First-principles data

Task: estimate the DFT-r2SCAN result for ordered MgS0.2Te0.2Se0.6 [Cm].
Answer: electron effective mass 0.22 m_e

Task: estimate the DFT-r2SCAN result for Rb2KCu3P2 [R-3m].
Answer: electron effective mass 0.49 m_e

Q: What does DFT-r2SCAN give for In3Al2As4Sb [Imm2]?
A: The electron effective mass is 0.06 m_e.

Task: estimate the DFT-r2SCAN result for CsTlTe [P3m1].
Answer: electron effective mass 0.85 m_e

Task: estimate the optPBE-vdW result for Cs2ReFBr5 [I4mm] (remark: not the ground state).
Answer: electron effective mass 1.57 m_e

Task: estimate the PBEsol+SOC result for LaCoPoO6 [P312].
Answer: electron effective mass 1.32 m_e

Q: What does DFT-PBEsol give for Ca4PbTe5 [I4/mmm]?
A: The electron effective mass is 0.15 m_e.

Q: What does DFT-r2SCAN give for TlInAl2Po4 [I422] (remark: doubtful: the gap is so narrow that the bands may be inverted)?
A: The electron effective mass is 0.31 m_e.

Task: estimate the DFT-r2SCAN result for ordered Y2NBr1.5Cl1.5 [Cm].
Answer: electron effective mass 1.38 m_e

Q: What does SCAN+rVV10 give for ordered Rb0.8K0.2F [I4/m]?
A: The electron effective mass is 0.49 m_e.

Q: What does DFT-HSE06 give for ordered Sn0.5Ge0.25Si0.25O2 [Imm2]?
A: The electron effective mass is 0.28 m_e.

Q: What does r2SCAN+SOC give for ordered In0.4Ga0.6P0.8As0.2 [Cm]?
A: The electron effective mass is 0.09 m_e.

Q: What does AM05 give for ordered Sc0.2In0.6Ga0.2N [R3m]?
A: The electron effective mass is 0.11 m_e.

Task: estimate the TASK result for AlGaGe2Se2 [P2/m].
Answer: electron effective mass 0.51 m_e

Q: What does DFT-PBEsol give for LaYO3 [C2/m] (remark: doubtful)?
A: The electron effective mass is 1.34 m_e.

Q: What does TASK give for ordered Ag2HgSi0.5Ge0.5Se2Te2 [C2]?
A: The electron effective mass is 0.11 m_e.

Task: estimate the DFT-PBEsol result for AlMgZnSbO6 [R3].
Answer: electron effective mass 0.30 m_e

Task: estimate the DFT (LDA) result for a 2D sheet of orthorhombic diantimony trisulfide (1 layer thick).
Answer: electron effective mass 0.19 m_e

Task: estimate the r2SCAN+D3(BJ) result for Sn3Ge2S2Se8 [Cm].
Answer: electron effective mass 0.32 m_e

Q: What does r2SCAN+D3(BJ) give for Ag2Zn2TeO6 [C2/m]?
A: The electron effective mass is 0.46 m_e.

Q: What does DFT-PBEsol give for Bi3SbO2S4 [Cm]?
A: The electron effective mass is 0.25 m_e.

Task: estimate the r2SCAN+rVV10 result for a 2D sheet of ordered In0.875Ga0.125Se0.625S0.375 [Pm] (layer count 2).
Answer: electron effective mass 0.19 m_e

Q: What does TM give for AlIn2Se3 [P1]?
A: The electron effective mass is 0.16 m_e.

Task: estimate the rev-vdW-DF2 result for a 2D sheet of AgPbI3 [Cmc21] (1 layer thick).
Answer: electron effective mass 0.43 m_e